Calculated properties

DFT-PBEsol gives SrPbTeO6 [P312, No. 149] a directionally averaged hole effective mass (harmonic mean) of 4.252 m_e, a shear modulus (VRH average) of 38.63 GPa, an isotropic Young's modulus in the Voigt–Reuss–Hill (VRH) scheme of 100.8 GPa, an elastic stiffness c11 of 186.6 GPa and an elastic stiffness c12 of 99.72 GPa.
rev-vdW-DF2 predicts that CdPb3SSeTe2 [Cm] has a directionally averaged hole effective mass (harmonic mean) of 0.145 m_e.
TASK gives CaMgSe2 (calcium magnesium selenide) [R3m, No. 160] a directionally averaged hole effective mass (harmonic mean) of 0.541 m_e.
DFT (LDA) predicts that NaPbIrH6 (sodium lead iridium hydride) [P3m1, No. 156] has a directionally averaged hole effective mass (harmonic mean) of 0.624 m_e.